formula & system & functional & shortest Ce–O separation, defect charge +2 [Å] & magnitude of the Ce displacement from its lattice site for defect charge +2 [Å] & shortest Ce–O separation, defect charge +1 [Å] & magnitude of the Ce displacement from its lattice site for defect charge +1 [Å] & shortest Ce–O separation, defect charge 0 [Å] & magnitude of the Ce displacement from its lattice site for defect charge 0 [Å] \\
\hline
alpha-Ga2O3 & cerium substituting for gallium (Ce(Ga)) & DD-RSH-CAM & 2.08 & 0.30 & 2.09 & 0.29 & 2.17 & 0.43 \\